r²SCAN predicts that BaSr3AsGe3 in #25 has a ΔHf of -0.78 eV per atom.
WC gives Al3As2Sb in #119 (remark: doubtful: it includes the strain energy of another functional's geometry) a ΔHf of -0.33 eV per atom.
AM05 gives Nb2CoIr3 in #166 a ΔHf of -0.28 eV per atom.
PET-OMat-S (machine-learned potential) gives LuAlSi in Cmcm a ΔHf of -0.56 eV per atom.
PBEsol predicts that SrW2Si2C in #123 has a ΔHf of -0.27 eV per atom.
SCAN predicts that Sc4Te3 in #166 (remark: doubtful: it includes the strain energy of another functional's geometry) has a ΔHf of -0.98 eV per atom.
r²SCAN predicts that InGa3P3As in #160 has a ΔHf of -0.43 eV per atom.
MS1 predicts that ilmenite-type MnNiO3 in #148 has a ΔHf of -1.75 eV per atom.
PET-OMat-S (machine-learned potential) predicts that Mg2La3Sn in Cmmm has a ΔHf of -0.35 eV per atom.
PBEsol+D3(BJ) predicts that SeO2 in #41 has a ΔHf of -0.60 eV per atom. Experiment gives SeO2 (P42/mbc) a formation enthalpy of -225 kJ/mol (298 K).
PBEsol predicts that Ni3Ag2AuIn6 in #148 has a ΔHf of -0.08 eV per atom.
PBEsol gives Ga2Al3P3Sb2 in #160 a ΔHf of -0.28 eV per atom.
OFR2 predicts that AgGaSTe in #9 has a ΔHf of -0.41 eV per atom.
HSE06 predicts that K2CaZrS4 in #10 has a ΔHf of -1.81 eV per atom.
mBEEF predicts that Al3GaP2Bi2 in #5 (remark: doubtful: it includes the strain energy of another functional's geometry) has a ΔHf of -0.28 eV per atom.
PBEsol gives cuprostibite (Cu2Sb) a ΔHf of 0.01 eV per atom. In experiments on it, the formation enthalpy is -2.74 kcal/mol (298 K).
TPSS predicts that ScAsO4 in #13 (remark: doubtful: it includes the strain energy of another functional's geometry) has a ΔHf of -2.20 eV per atom.
HSE06 predicts that Al4N2PSb in #6 (remark: doubtful: it includes the strain energy of another functional's geometry) has a ΔHf of -0.64 eV per atom.
OFR2 gives Pd5In in P4/mmm a ΔHf of -0.21 eV per atom.
PBEsol+SOC predicts that Sn2GeSi in C2 (remark: doubtful: it includes the strain energy of another functional's geometry) has a ΔHf of 0.07 eV per atom.
LDA predicts that BaMgAu2In2 in #164 has a ΔHf of -0.56 eV per atom.
PBEsol gives Zn7S5Te2 in #160 a ΔHf of -0.64 eV per atom.
PBEsol predicts that Hf4CB3 in P4/mmm has a ΔHf of -0.57 eV per atom.
SCAN+rVV10 gives Hg2SnGeP4 in #82 a ΔHf of 0.02 eV per atom.
rev-vdW-DF2 gives KPtO6I in #149 (remark: doubtful: it includes the strain energy of another functional's geometry) a ΔHf of -0.88 eV per atom.
r²SCAN gives VCo3Se4 in #215 a ΔHf of -0.31 eV per atom.
r²SCAN gives LaCu2BiO2Se2 in P4mm a ΔHf of -1.46 eV per atom.
N12 gives In4AsBi3 in #25 a ΔHf of 0.06 eV per atom.
optB88-vdW gives MoPt2S6 in #12 (remark: doubtful: it includes the strain energy of another functional's geometry) a ΔHf of -0.48 eV per atom.
rSCAN gives Cs2KI3 in #164 (remark: doubtful: it includes the strain energy of another functional's geometry) a ΔHf of -1.83 eV per atom.
MS2 gives Ag7P in #225 (remark: doubtful: it includes the strain energy of another functional's geometry) a ΔHf of 0.14 eV per atom.
HSE06+D3(BJ) gives TlClBr2 in P1 a ΔHf of -0.78 eV per atom.